DFT results

Q: What does LAK ΔSCF on r2SCAN geometries give for an In atom (with a share of the trapped electrons; neighbours O at 2.09, 2.14, 2.15 and 2.44 Å; nearest metal In at 2.86 Å; 2.17 Å from the defect) at an O vacancy (charge 0; the missing O was bonded to 2 In and 1 Ga; nearest metals In at 1.0 Å, In at 2.2 Å, Ga at 2.9 Å, Ga at 3.4 Å and Zn at 3.7 Å) in amorphous InGaZnO4 (cooled at 270 K/ps) (remark: not checked against measurements; a learned potential made the glass; the structure isn't a minimum in HSE06)?
A: The indium 3d core-level binding energy minus its mean value in the film without defects is -0.58 eV.